{"compound": "intermetallic HfMnAu4", "space_group": "P4/mmm, #123", "system": "(110) surface, 9.8 Å film", "method": "r²SCAN", "work function [eV]": 4.63}
{"compound": "Ta5Te2 (tantalum telluride)", "space_group": "I4/mmm, #139", "system": "2D form, 2 layers", "method": "HSE12s", "remark": "doubtful", "work function [eV]": 3.88}
{"compound": "Ti3VC3 (titanium vanadium carbide)", "space_group": "Cmcm, #63", "system": "(001) surface, 8.6 Å film", "method": "LDA", "work function [eV]": 4.40}
{"compound": "intermetallic Rh5Pt", "space_group": "P4/mmm, #123", "system": "(110) surface, 7.6 Å film", "method": "vdW-DF-cx", "work function [eV]": 5.11}
{"compound": "intermetallic Fe3CoPt4", "space_group": "P4/mmm, #123", "system": "(110) surface, 7.6 Å film", "method": "HSE", "remark": "doubtful: the cells may be in different spin or electronic states, so their differences needn't come from the stated change", "work function [eV]": 4.62}
{"compound": "intermetallic Re3Ru", "space_group": "Imm2, #44", "system": "(100) surface, 4.1 Å film", "method": "GGA-PBEsol", "work function [eV]": 4.57}
{"compound": "ScAgAs2 (scandium silver arsenide)", "system": "film, in (101) orientation,, about 11 Å thick (on the ordered crystal's own axes), with Pd for the outermost Ag", "method": "TASK", "work function [eV]": 3.30}
{"compound": "YZrGe (yttrium zirconium germanide)", "space_group": "I4/mmm, #139", "system": "(100) surface, 8.2 Å film", "method": "r²SCAN", "work function [eV]": 3.34}